With r²SCAN, we obtain for Nb6C3N2 (space group #12) a mean distance from the Nb site to its 5 nearest neighbours of 2.206 Å.
Calculations on magnesium niobate (space group #12) with HSE06 yield a mean distance from the Nb site to its 5 nearest neighbours of 1.950 Å.